* lanthanum palladium gallium silicide (La₂Pd₄Ga₃Si) in C222, Hg_Ga (4-fold site), on 1 of 9 sublattice sites: r²SCAN unit-cell parameter a 6.138 Å, unit-cell parameter b 6.423 Å, lattice constant c 9.920 Å, average nearest-neighbor distance at the 4-coordinate dopant site 2.681 Å, ΔV_atom/V_atom 1.268 %
* niobium tungsten molybdenum telluride (NbW₂MoTe₈) in P3m1: DFT-LDA density of electronic states g(E) within roughly 0.4 eV on either side of the Fermi level 0.290 states/eV per atom